DFT results

AgLiSe in P4/mmm
functional: PET-OMAD-S (machine-learned potential)
lowest q = 0 optical phonon frequency ν_opt (minus sign if imaginary): -73.86 1/cm